Calculated properties

Fe2BiSbO8 in Immm / mBEEF (remark: doubtful: it includes the strain energy of another functional's geometry) / heat of formation: -1.3 eV atom⁻¹
pyrochlore-type indium disilicate, sheared by +3.6% between the [001] and [110] axes / DFT-HSE06 / calculated Eg (direct): 4.318 eV / elastic strain energy: 3.364 meV/atom / shear stress σs: 3.155 GPa